Calculated properties

Compound  Theory  Nearest Al neighbor distance at the minimum-energy binding site [Å]  h<sub>ad</sub> at the global-minimum site (zero at the clean surface's outermost atom) [Å]  Bader charge in the ground-state adsorption site [e]  Adatom local spin magnetic moment, magnitude, by Hirshfeld analysis at the energetically most favourable site [μB]
single Si adatom on the Al(110) surface  r2SCAN+rVV10  2.57  1.16  -2.01  0.00